Calculated properties

Compound, Symmetry, Case, Method, Result
Tl2Cu3FeSe4, Cmme, -, r²SCAN, total magnetic moment per atom 0.0 μB/atom
ClMg2N, "R-3m, rhombohedral", -, PBE, theoretical density 2.84 g/cc; energy relative to competing phases 21 meV atom⁻¹; cohesion energy 3.58 eV per atom
Cu3NaS3, "P3m1, trigonal", non-spin-polarized, r²SCAN, formation energy per atom -0.5 eV per atom
Ac4BiBrO4, "C2/m, monoclinic", -, HSE06, calculated minimum vertical gap between the valence and conduction bands 0.59 eV